Formula; Space group; System; Functional; Computed electronic band gap [eV]; experimental value
orthorhombic ReS8TiV2; No. 25; -; HSE06+D3(BJ); 0.00; -
tetragonal O4Rb3Tc; No. 121; +2% strain along [100], no Poisson relaxation; HSE; 2.23; -
tetragonal Hf5Mn4Ru; No. 123; -; GGA-PBEsol; 0.00; -
rhombohedral Al2Se4Zn; No. 166; (0001) in-plane biaxial strain of +2%; r2SCAN+D4; 1.43; unstrained Al2Se4Zn (I-4): band gap 3.68 eV (single crystal, 10 K, direct, from A exciton series limit, E||c, excitonic reflection spectra)